Calculated properties

compound  symmetry  functional  longitudinal wave speed cL in a polycrystal [km s⁻¹]  transverse elastic wave velocity in the polycrystal [km s⁻¹]  Debye temperature (elastic) [K]  lab value
cubic CaH2 (calcium hydride)  Fm-3m, #225  r²SCAN+D3(BJ)  7.118  4.346  607.8  -
rock-salt scandium nitride  -  DFT-PBE  9.761  6.040  879.2  Debye temperature = 721 K
B2 LiMg  Pm-3m, #221  SevenNet-0 (machine-learned potential)  5.738  2.904  356.0  -